First-principles data

With PBEsol, we obtain for KMgZnBO<sub>3</sub>Cl<sub>2</sub> [R3, rhombohedral] an average high-frequency dielectric constant of 2.386, an orientationally averaged refractive index in the long-wavelength limit of 1.545 and an optical birefringence (extraordinary minus ordinary) of -0.018. Calculations on CaTlO<sub>6</sub>Br [P312, trigonal] (on the lattice of CaTlO6I) with PBEsol+D3(BJ) (remark: doubtful) yield an average high-frequency dielectric constant of 4.692 and an orientationally averaged refractive index in the long-wavelength limit of 2.166.